We ran DFT-HSE06 on InAuLi2 [#216] (remark: not checked against measurements) and found that its specific Sharvin conductance, (001) plane is 0.778 ×10¹⁵ S/m², its specific Sharvin conductance, (110) plane is 0.756 ×10¹⁵ S/m², its specific Sharvin conductance, (111) plane is 0.774 ×10¹⁵ S/m² and its ballistic conductance per area, mean over all planes is 0.768 ×10¹⁵ S/m².
When SnPtY [#62] (after r2SCAN structural relaxation, unit cell with b < a < c) is calculated with r2SCAN+SOC, the specific Sharvin conductance, (111) plane is 0.429 ×10¹⁵ S/m².
We ran DFT-HSE06 on WTe2 [#31] (r2SCAN-relaxed structure, a < b < c) (remark: without dispersion, so weakly bound layers or chains may lie too far apart; its Fermi surface is small, so slight doping could change this greatly; this method found a gap on its coarse mesh, which may be false) and found that its specific Sharvin conductance, (001) plane is 0.00913 ×10¹⁵ S/m², its specific Sharvin conductance, (100) plane is 0.0286 ×10¹⁵ S/m², its specific Sharvin conductance, (010) plane is 0.0257 ×10¹⁵ S/m², its specific Sharvin conductance, (110) plane is 0.0279 ×10¹⁵ S/m², its specific Sharvin conductance, (101) plane is 0.0280 ×10¹⁵ S/m² and its specific Sharvin conductance, (011) plane is 0.0240 ×10¹⁵ S/m².
When hexagonal MgB2 is calculated with DFT-PBEsol (remark: not checked against measurements), the specific Sharvin conductance, (0001) plane is 0.721 ×10¹⁵ S/m², the specific Sharvin conductance, (10-10) plane is 0.866 ×10¹⁵ S/m², the specific Sharvin conductance, (11-20) plane is 0.866 ×10¹⁵ S/m², the specific Sharvin conductance, (10-11) plane is 0.834 ×10¹⁵ S/m² and the ballistic conductance per area, mean over all planes is 0.838 ×10¹⁵ S/m².
We ran r2SCAN+SOC on TiPtSi [Pnma] (r2SCAN structure, axes b < a < c) and found that its specific Sharvin conductance, (111) plane is 0.0730 ×10¹⁵ S/m².
When LuNiGe [Pnma] (r2SCAN structure, axes b < a < c) is calculated with DFT-r2SCAN, the specific Sharvin conductance, (001) plane is 0.350 ×10¹⁵ S/m², the specific Sharvin conductance, (100) plane is 0.426 ×10¹⁵ S/m², the specific Sharvin conductance, (010) plane is 0.610 ×10¹⁵ S/m², the specific Sharvin conductance, (110) plane is 0.556 ×10¹⁵ S/m², the specific Sharvin conductance, (101) plane is 0.396 ×10¹⁵ S/m² and the specific Sharvin conductance, (011) plane is 0.562 ×10¹⁵ S/m².
We ran DFT-HSE06 on C40 NbSi2 [P6222] (r2SCAN structure) and found that its specific Sharvin conductance, (0001) plane is 0.340 ×10¹⁵ S/m², its specific Sharvin conductance, (10-10) plane is 0.349 ×10¹⁵ S/m², its specific Sharvin conductance, (11-20) plane is 0.364 ×10¹⁵ S/m² and its specific Sharvin conductance, (10-11) plane is 0.376 ×10¹⁵ S/m².
When AlBaGe [#187] (DFT-r2SCAN optimised crystal structure) is calculated with r2SCAN+SOC (remark: the lattice has imaginary phonons at 295 K in one or more functionals), the specific Sharvin conductance, (0001) plane is 0.211 ×10¹⁵ S/m², the specific Sharvin conductance, (10-10) plane is 0.381 ×10¹⁵ S/m², the specific Sharvin conductance, (11-20) plane is 0.377 ×10¹⁵ S/m² and the specific Sharvin conductance, (10-11) plane is 0.338 ×10¹⁵ S/m².
We ran DFT-PBEsol on Bi8Ni8SI [#75] (DFT-r2SCAN optimised crystal structure) and found that its specific Sharvin conductance, (001) plane is 0.434 ×10¹⁵ S/m², its specific Sharvin conductance, (100) plane is 0.145 ×10¹⁵ S/m², its specific Sharvin conductance, (110) plane is 0.153 ×10¹⁵ S/m², its specific Sharvin conductance, (101) plane is 0.405 ×10¹⁵ S/m² and its specific Sharvin conductance, (111) plane is 0.382 ×10¹⁵ S/m².
When In3Ni2 [#164] is calculated with TASK (remark: not checked against measurements), the specific Sharvin conductance, (0001) plane is 0.422 ×10¹⁵ S/m², the specific Sharvin conductance, (10-10) plane is 0.544 ×10¹⁵ S/m², the specific Sharvin conductance, (11-20) plane is 0.532 ×10¹⁵ S/m², the specific Sharvin conductance, (10-11) plane is 0.517 ×10¹⁵ S/m² and the ballistic conductance per area, mean over all planes is 0.507 ×10¹⁵ S/m².
When SnNi2Zr2 [#127] (DFT-r2SCAN optimised crystal structure) is calculated with r2SCAN+SOC, the specific Sharvin conductance, (001) plane is 0.715 ×10¹⁵ S/m², the specific Sharvin conductance, (100) plane is 0.277 ×10¹⁵ S/m², the specific Sharvin conductance, (110) plane is 0.266 ×10¹⁵ S/m², the specific Sharvin conductance, (101) plane is 0.655 ×10¹⁵ S/m² and the specific Sharvin conductance, (111) plane is 0.609 ×10¹⁵ S/m².
When FeAl6 [Cmcm] (r2SCAN structure, axes b < a < c) is calculated with DFT-r2SCAN, the specific Sharvin conductance, (111) plane is 0.345 ×10¹⁵ S/m².
When CrB-type MoB (geometry optimized at the r²SCAN level, axis convention c < a < b) is calculated with DFT-PBEsol, the specific Sharvin conductance, (111) plane is 1.06 ×10¹⁵ S/m².
We ran LAK on Y3InC [Pm-3m] (r2SCAN structure) (remark: its Fermi surface is small, so slight doping could change this greatly) and found that its specific Sharvin conductance, (001) plane is 0.0360 ×10¹⁵ S/m², its specific Sharvin conductance, (110) plane is 0.0326 ×10¹⁵ S/m² and its specific Sharvin conductance, (111) plane is 0.0332 ×10¹⁵ S/m².
When Hg2Ca [#191] (DFT-r2SCAN optimised crystal structure) is calculated with DFT-HSE06, the specific Sharvin conductance, (0001) plane is 0.508 ×10¹⁵ S/m², the specific Sharvin conductance, (10-10) plane is 0.446 ×10¹⁵ S/m², the specific Sharvin conductance, (11-20) plane is 0.459 ×10¹⁵ S/m² and the specific Sharvin conductance, (10-11) plane is 0.518 ×10¹⁵ S/m².
When Al6Ru [#63] (after r2SCAN structural relaxation, unit cell with b < a < c) is calculated with DFT-PBEsol, the specific Sharvin conductance, (001) plane is 0.328 ×10¹⁵ S/m², the specific Sharvin conductance, (100) plane is 0.168 ×10¹⁵ S/m², the specific Sharvin conductance, (010) plane is 0.384 ×10¹⁵ S/m², the specific Sharvin conductance, (110) plane is 0.313 ×10¹⁵ S/m², the specific Sharvin conductance, (101) plane is 0.260 ×10¹⁵ S/m² and the specific Sharvin conductance, (011) plane is 0.378 ×10¹⁵ S/m².
When Ti3B4 [Immm] is calculated with RPBE (remark: not checked against measurements), the specific Sharvin conductance, (111) plane is 0.606 ×10¹⁵ S/m² and the ballistic conductance per area, mean over all planes is 0.532 ×10¹⁵ S/m².
We ran r2SCAN+SOC on LaNiSb [P63/mmc] (r2SCAN structure) and found that its specific Sharvin conductance, (0001) plane is 0.108 ×10¹⁵ S/m², its specific Sharvin conductance, (10-10) plane is 0.217 ×10¹⁵ S/m², its specific Sharvin conductance, (11-20) plane is 0.214 ×10¹⁵ S/m² and its specific Sharvin conductance, (10-11) plane is 0.207 ×10¹⁵ S/m².
We ran LAK on Ni2BaP4 [#71] (r2SCAN-relaxed structure, a < b < c) and found that its specific Sharvin conductance, (111) plane is 0.321 ×10¹⁵ S/m².
We ran DFT-HSE06 on PbMgCa [#62] (after r2SCAN structural relaxation, unit cell with b < a < c) (remark: its Fermi surface is small, so slight doping could change this greatly) and found that its specific Sharvin conductance, (111) plane is 0.00746 ×10¹⁵ S/m².
When NiNbAs [#62] (after r2SCAN structural relaxation, unit cell with b < a < c) is calculated with DFT-r2SCAN, the specific Sharvin conductance, (111) plane is 0.154 ×10¹⁵ S/m².
We ran r2SCAN+SOC on CeCo4B4-type Rh4YB4 (DFT-r2SCAN optimised crystal structure) and found that its specific Sharvin conductance, (001) plane is 0.411 ×10¹⁵ S/m², its specific Sharvin conductance, (100) plane is 0.549 ×10¹⁵ S/m², its specific Sharvin conductance, (110) plane is 0.519 ×10¹⁵ S/m², its specific Sharvin conductance, (101) plane is 0.545 ×10¹⁵ S/m² and its specific Sharvin conductance, (111) plane is 0.534 ×10¹⁵ S/m².
When IrSrP [#198] (DFT-r2SCAN optimised crystal structure) is calculated with DFT-PBEsol, the specific Sharvin conductance, (001) plane is 0.185 ×10¹⁵ S/m², the specific Sharvin conductance, (110) plane is 0.193 ×10¹⁵ S/m² and the specific Sharvin conductance, (111) plane is 0.204 ×10¹⁵ S/m².
When Bi4Cd3Ba2 [#64] (at the r2SCAN equilibrium geometry, lattice constants ordered a < c < b) is calculated with r2SCAN+SOC (remark: without dispersion, so weakly bound layers or chains may lie too far apart), the specific Sharvin conductance, (001) plane is 0.0766 ×10¹⁵ S/m², the specific Sharvin conductance, (100) plane is 0.261 ×10¹⁵ S/m², the specific Sharvin conductance, (010) plane is 0.0599 ×10¹⁵ S/m², the specific Sharvin conductance, (110) plane is 0.245 ×10¹⁵ S/m², the specific Sharvin conductance, (101) plane is 0.221 ×10¹⁵ S/m² and the specific Sharvin conductance, (011) plane is 0.0743 ×10¹⁵ S/m².
We ran r2SCAN+SOC on Zr3O [P6322] (r2SCAN structure) and found that its specific Sharvin conductance, (0001) plane is 0.499 ×10¹⁵ S/m², its specific Sharvin conductance, (10-10) plane is 0.232 ×10¹⁵ S/m², its specific Sharvin conductance, (11-20) plane is 0.235 ×10¹⁵ S/m² and its specific Sharvin conductance, (10-11) plane is 0.410 ×10¹⁵ S/m².
We ran DFT-PBEsol on β-Ni4Mo (DFT-r2SCAN optimised crystal structure) and found that its specific Sharvin conductance, (001) plane is 0.790 ×10¹⁵ S/m², its specific Sharvin conductance, (100) plane is 0.661 ×10¹⁵ S/m², its specific Sharvin conductance, (110) plane is 0.664 ×10¹⁵ S/m², its specific Sharvin conductance, (101) plane is 0.754 ×10¹⁵ S/m² and its specific Sharvin conductance, (111) plane is 0.730 ×10¹⁵ S/m².
We ran r2SCAN+SOC on BaGe [Cmcm] (r2SCAN structure, axes c < a < b) and found that its specific Sharvin conductance, (001) plane is 0.141 ×10¹⁵ S/m², its specific Sharvin conductance, (100) plane is 0.0964 ×10¹⁵ S/m², its specific Sharvin conductance, (010) plane is 0.0445 ×10¹⁵ S/m², its specific Sharvin conductance, (110) plane is 0.0931 ×10¹⁵ S/m², its specific Sharvin conductance, (101) plane is 0.127 ×10¹⁵ S/m² and its specific Sharvin conductance, (011) plane is 0.134 ×10¹⁵ S/m².
We ran DFT-PBEsol on Ba2Pd [Pnma] (r2SCAN structure, axes b < a < c) and found that its specific Sharvin conductance, (001) plane is 0.145 ×10¹⁵ S/m², its specific Sharvin conductance, (100) plane is 0.237 ×10¹⁵ S/m², its specific Sharvin conductance, (010) plane is 0.210 ×10¹⁵ S/m², its specific Sharvin conductance, (110) plane is 0.230 ×10¹⁵ S/m², its specific Sharvin conductance, (101) plane is 0.218 ×10¹⁵ S/m² and its specific Sharvin conductance, (011) plane is 0.198 ×10¹⁵ S/m².
When CsCl-type GaRu (DFT-r2SCAN optimised crystal structure) is calculated with r2SCAN+SOC, the specific Sharvin conductance, (001) plane is 1.22 ×10¹⁵ S/m², the specific Sharvin conductance, (110) plane is 1.27 ×10¹⁵ S/m² and the specific Sharvin conductance, (111) plane is 1.28 ×10¹⁵ S/m².
We ran LAK on Ag2Sr3 [#148] (DFT-r2SCAN optimised crystal structure) and found that its specific Sharvin conductance, (0001) plane is 0.274 ×10¹⁵ S/m², its specific Sharvin conductance, (10-10) plane is 0.223 ×10¹⁵ S/m², its specific Sharvin conductance, (11-20) plane is 0.225 ×10¹⁵ S/m² and its specific Sharvin conductance, (10-11) plane is 0.238 ×10¹⁵ S/m².
We ran RPBE on Ga3Ni2 [#164] (remark: not checked against measurements) and found that its specific Sharvin conductance, (0001) plane is 0.437 ×10¹⁵ S/m², its specific Sharvin conductance, (10-10) plane is 0.587 ×10¹⁵ S/m², its specific Sharvin conductance, (11-20) plane is 0.574 ×10¹⁵ S/m², its specific Sharvin conductance, (10-11) plane is 0.560 ×10¹⁵ S/m² and its ballistic conductance per area, mean over all planes is 0.546 ×10¹⁵ S/m².
When Re2N [#194] (DFT-r2SCAN optimised crystal structure) is calculated with DFT-r2SCAN, the specific Sharvin conductance, (0001) plane is 0.580 ×10¹⁵ S/m², the specific Sharvin conductance, (10-10) plane is 0.690 ×10¹⁵ S/m², the specific Sharvin conductance, (11-20) plane is 0.701 ×10¹⁵ S/m² and the specific Sharvin conductance, (10-11) plane is 0.707 ×10¹⁵ S/m².